First-principles data

According to r2SCAN meta-GGA, Au6Ca2Ge3 in P-62m has a volume-specific absorption cross-section σ_abs/V of a small sphere in H₂O (400–700 nm) of 23 μm²/μm³ and a volume-specific absorption cross-section σ_abs/V of a small sphere in H₂O (700–1350 nm) of 4.4 μm²/μm³.